Calculated properties

Within PBE0, rhombohedral SrAl2O(BO3)2 [R32] (remark: without LO-TO splitting) is found to have a maximum zone-center phonon frequency (no LO-TO splitting) of 1305 cm^-1. Within DFT-r2SCAN, Sc2Si3O9 [P-1] (remark: without LO-TO splitting) is found to have a maximum zone-center phonon frequency (no LO-TO splitting) of 1170 cm^-1.